Compound; Space group; Method; net magnetization [μB/atom]
Rh2CoSe4; C2/m, #12; DFT-r2SCAN; 0.0